{"compound": "vitreous HfAl2O5", "system": "one Ar atom, at one cell's bottleneck, in a ring of 4 Al, 1 Hf and 5 O atoms, centred 1.89 Å from the nearest atom of the undisturbed glass, closest contact Ar to Al 2.35 Å, at the transition state", "method": "r2SCAN+rVV10", "remark": "a learned potential made the glass; bonds of the glass change; one of the path's saddles is unconfirmed, so the barrier may be too low", "ω_harm of the guest (highest mode, fixed host) [cm⁻¹]": 350, "2nd highest harmonic frequency of the guest (host atoms fixed) [cm⁻¹]": 270}